r²SCAN+rVV10 gives the reaction TiCl4 → TiCl3* + Cl* (dissociative adsorption) on pristine Pd(111) surface (1.05 nm² supercell) (remark: r2SCAN+rVV10's magnetism here may be an artefact) a transition-state interatomic distance of the Ti–Cl bond broken in the reaction of 2.85 Å and a lower bound on the magnitude of the imaginary frequency at the transition state of 85 cm-1.